Simulation summary

We ran DFT-PBEsol on Ta2Mn (#139) and found that its B_0 is 241 GPa.

We ran DFT-PBEsol on Ag7In (#225) and found that its B_0 is 113 GPa.